First-principles data

Ag(001) on a wurtzite-structured BeO(11−20) substrate was studied in r2SCAN+rVV10 with HSE06 band edges, where its Schottky barrier to the conduction band equals 4.79 eV. R-3c TeO3(10-11)/Fm-3m PbS(100) was studied in r2SCAN+rVV10, where its interfacial work of separation equals 1.61 J/m^2, its minimum interfacial distance equals 1.58 Å and its interface dipole potential equals 3.45 eV. CuPd(110) on a matlockite-structured LaOBr(001) substrate was studied in r2SCAN+rVV10, where its interface distance d_int equals 2.51 Å. 4H-SiC with an Al0.8Ba0.2O1.4 overlayer was studied in r2SCAN with hybrid band edges (remark: a learned potential made the glass; this method failed a lab check: barrier for electrons), where its conduction band discontinuity (barrier for electrons) equals 0.839 eV. the HfO2–crystalline Rh3Hf interface, with 7 interfacial O atoms per nm² was studied in DFT-r2SCAN (remark: a learned potential made the glass), where its vacuum work function of the electrode cleaved from the insulator equals 4.900 eV and its unrelaxed W_ad equals 3.263 J/m^2. P63/mmc MnBi(10-10) on F-43m ZnTe(110) was studied in r2SCAN+rVV10 with HSE06 band edges (remark: this method failed a lab check: a barrier's change between two metals on one substrate), where its Schottky barrier to the conduction band equals 1.12 eV and its Schottky barrier to the valence band equals 0.92 eV. Within r2SCAN+rVV10 with HSE06 band edges, R-3 CaSnF6(01-12) with a C2/c GdNbO4(110) overlayer (remark: 4f levels left out) is found to have a valence-band edge of GdNbO4 above that of CaSnF6 of 3.98 eV and a conduction-band edge of GdNbO4 above that of CaSnF6 of 1.19 eV. the ZrO2–Ru3Be interface was studied in r2SCAN with HSE06 band edges (remark: a learned potential made the glass; doubtful), where its Schottky barrier to the valence band equals 3.546 eV. interfacial Cd occupying Ga or In lattice sites in the In0.5Ga0.5P/GaAs(001) heterostructure (1.56 × 10¹⁴ atoms per square centimeter) was studied in DFT-HSE06, where its interfacial segregation energy relative to bulk GaAs equals -0.10 eV, its interfacial segregation energy relative to bulk In0.5Ga0.5P equals -0.20 eV and its E(dopant in In0.5Ga0.5P) − E(dopant in GaAs) equals 0.10 eV. tetragonal copper aluminum diselenide (I-42d) was studied in DFT-HSE06, where its computed E_g (with SOC) equals 2.31 eV. When it is measured, the band gap is 2.67 eV (chalcopyrite). Fm-3m Ba2MgWO6(110) on F-43m BAs(110) was studied in r2SCAN+rVV10 with HSE06 band edges, where its valence-band edge of Ba2MgWO6 above that of BAs equals -3.47 eV and its conduction-band edge of Ba2MgWO6 above that of BAs equals -0.93 eV. Within HSE06 + spin-orbit coupling, AlGaSb (56.25% Al)/InAs, (001) orientation, at the in-plane lattice constant of GaSb is found to have a conduction-band edge of InAs above that of Al0.5625Ga0.4375Sb of -1.330 eV, a valence-band edge of Al0.5625Ga0.4375Sb above that of InAs of 0.360 eV, a computed energy gap of Al0.5625Ga0.4375Sb of 1.232 eV and a computed energy gap of InAs of 0.263 eV.